crystal; case; method; remark; ΔE_seg from a substitutional site in bulk IrAl (negative = attractive) [eV]
Mg substituting for Ir at the Σ5 (310)[001] symmetric tilt grain boundary in CsCl-type IrAl; substituting on the most open Ir site, one solute atom per 0.85 nm²; r2SCAN meta-GGA; not checked against measurements; -0.99
Co substituting for Al at the coincidence interface of IrAl(110) with O-terminated α-quartz SiO2(0001); substituting on the most open Al site, one solute atom per 1.27 nm², matched at 10:6 surface cells, rotated by 0°, SiO2 strained by 1.4% and -0.6%; r2SCAN meta-GGA; "not checked against measurements; an idealized interface, with no sites tried inside the SiO2; the partner has distorted; the host has moments that may be an artifact"; 0.50